First-principles data

At the r2SCAN level, GaAl2As3 (I-4m2, tetragonal) shows a frequency of the lowest Γ-point optical mode (negative values denote imaginary frequencies) of 90.70 cm-1, a Tr(κL)/3 at 300 K of 44.34 W/mK, a lattice thermal conductivity perpendicular to the c axis at 300 K of 48.52 W/mK and a lattice thermal conductivity (κxx + κyy + κzz)/3 at 300 K with one isotope per element of 44.97 W/mK.
At the optB88-vdW level, Ba2Al2Se5 (P-3m1, trigonal) shows a computed E_gap of 1.60 eV.
According to LDA, InGeTe (R-3m, rhombohedral) (lattice fixed to that of InSnTe) has a frequency of the lowest Γ-point optical mode (negative values denote imaginary frequencies) of 29.10 cm-1.
At the MACE-MPA-0 (machine-learned potential) level, WRuNi2 (I4/mmm) shows a frequency of the lowest Γ-point optical mode (negative values denote imaginary frequencies) of 113.3 cm-1.